HSE06-D3(BJ)//r2SCAN+rVV10 predicts that the reaction OH* + EtSH → SEt* + H2O (surface group's replacement) on wurtzite-phase ZnO(0001) ALD starting surface with 5.6 bridging hydroxyls (OH) per nm² (1.08 nm² cell) (remark: not checked against measurements; a higher saddle may lie on the way; the polar slab has an unscreened field; the product isn't quite the equation's; the saddle covers only a later part of the step) has an activation energy from the start of the reaction path of 0.07 eV, a ΔE_TS with reactants at infinite separation as reference of -1.96 eV, a reverse activation barrier measured from the adsorbed final state of 0.01 eV and an effective energy barrier including the desorption step (largest climb from any state to any later state) of 1.12 eV.

RPBE//r2SCAN+rVV10 gives the reaction OctPO3H2 → C8H18O3P* + H* (by O-H scission; OctPO3H2 = octylphosphonic acid) on bare tungsten(110) (1.48 nm² cell) (remark: not checked against measurements) a ΔE, separated reactants → adsorbed products of -1.39 eV.

ωB97M-V//ωB97X-D3(BJ) gives the gas-phase ion-pair formation e⁻ + FeI2(CO)2 → FeI(CO)2⁺ + I⁻ + e⁻ (remark: not checked against measurements; a ground state's spin is unsure) a thermochemical reaction threshold ΔE(0 K) of 6.84 eV.

HISS gives an interstitial C atom (C_i) in germanium (Ge) (net spin 0 μB at charge 0 and 1 μB at charge -1) (remark: the spin is unsure; this method missed its lab check) a (−/0) acceptor level above the valence band of 0.75 eV and a (−/0) acceptor level below the conduction band of 0.31 eV.

LAK on r2SCAN geometries gives an O atom (bonded to 4 Zn; 2.74 Å from the defect) at an O vacancy holding two H (charge +2; as one H on metal and a hydroxyl; the missing O was bonded to 2 In and 1 Ga; nearest metals Ga at 1.8 Å, In at 2.4 Å, Zn at 2.9 Å, In at 3.0 Å and In at 3.7 Å) in non-crystalline InGaZnO4 formed by cooling at 270 kelvin per picosecond (remark: such values missed their lab check; a learned potential made the glass) an oxygen-17 quadrupolar coupling C_Q of -1.96 MHz.

r2SCAN ΔSCF on r2SCAN+rVV10 geometries gives a surface Si atom (bonded to 4 O, and to O of the adsorbate; 1.5 Å below the adsorbate-free surface's top heavy atom) beside intact adsorbed MeCHO on dehydrated amorphous SiO2 surface exposing strained silicon atoms and bearing 1.4 free OH groups per square nanometer (coverage 0.69 per nm²) (remark: its lab check passed, but had no case like this; one small patch, and a learned potential made the glass; the surface is metastable, as it has a lower form; at best metastable, as a reacted form is lower) a Si 2p3/2 binding energy (referenced to the vacuum level of the adsorbate-free surface, calibrated to one measured line) of 109.57 eV, a Si 2p3/2 BE shift from the substrate signal of 0.76 eV, a Si 2p3/2 initial-state shift vs. the substrate line of 0.96 eV and a Si 2p3/2 final-state shift vs. the substrate line of -0.20 eV.

PBEsol gives the band of the scissor of NH2 bonded to Si (2 modes per cell) at the reacting site before the step N-H* + SiH3(NiPr2) → N-SiH3* + HNiPr2 on (0001) surface of β-Si3N4 bearing 6.0 NH2 and 6.0 NH per square nanometer (1.5 nm² cell) (remark: not checked against measurements; rough, from few k-points) an IR band intensity per simulation cell (sum over both field directions parallel to the surface) of 25 km/mol.

r2SCAN predicts that S-doped wurtzite ZnO (4.17% anion substitution) (stress-free, Zn48O46S2 cell) (remark: not checked against measurements) has a √(C_33^D/ρ) of 6.46 km s⁻¹.

r2SCAN+rVV10 predicts that pyridine adsorbed on Si(110), with one H on each top Si atom (coverage 0.80 per nm², intact) has a net QTAIM charge of the adsorbate of 0.00 e and a ΔE_vac on adsorption of -0.16 eV.

HSE06 ΔSCF on r2SCAN+rVV10 geometries gives a Cl atom (bonded to Si; accepting 2 H bonds from O) of intact adsorbed SiH2Cl2 on amorphous Al2O3 with 7.2 OH groups/nm² (coverage 0.90 per nm²) (remark: not checked against measurements; one small patch, and a learned potential made the glass; the surface is metastable, as it has a lower form; a bond of the surface opens) a Cl 2p3/2 core-electron binding energy shift (ΔCEBE) relative to Cl bound to Si in an isolated SiH2Cl2 molecule of -2.93 eV.

RPBE gives a dangling bond on an N atom bonded to three Ga, near the Al2O3–GaN(0001) interface (1.0 Å into the GaN from interface 2, the N face, (000-1), of GaN against Al2O3, total charge 0, reaction: N• + H2 → N-H + H) (remark: one path at one site in one model; no saddle lies above both ends; not checked against measurements) a reverse barrier of 0.48 eV.

a collision-limit estimate on ωB97M-V//PBE0-D3(BJ) predicts that the gas-phase reaction TiF2Cl2 → TiFCl2 + F (remark: not checked against measurements) has a log10 of an upper bound on the high-pressure rate constant in s⁻¹ at 200 °C of -39.5, a log10 of an upper bound on the high-pressure rate constant in s⁻¹ at 300 °C of -29.6 and a log10 of an upper bound on the high-pressure rate constant in s⁻¹ at 400 °C of -22.6.